{"compound": "Al₃Ru₂", "space_group": "I4/mmm", "system": "arsenic substituting for ruthenium, 5.56% As doping", "method": "HISS", "average DOS within approximately ±0.4 eV of the Fermi level [states/eV per atom]": 0.165}
{"compound": "Hg6Te5Se", "space_group": "Pm", "method": "MS-B86bl", "remark": "doubtful: it includes the strain energy of another functional's geometry", "ΔEf [eV/atom]": -0.2}
{"compound": "Y3Pt2AuZn3", "space_group": "P-62m", "system": "(10-10) surface, 18.9 Å film", "method": "r2SCAN meta-GGA", "average DOS within approximately ±0.2 eV of the Fermi level [states/eV per atom]": 0.660}
{"compound": "(001)-oriented MgB₂C₂ surface", "space_group": "Pnnm", "system": "5.5 Å slab", "method": "GGA-PBEsol", "γ_surf [J/m2]": 2.6}